With HSE06, we obtain for Na2SiSe3 in Cmc21 (-1% (001) biaxial strain) a longest Na–X distance (X = first-shell neighbor) of 3.229 Å and a strain perpendicular to the (001) plane of 0.887 %.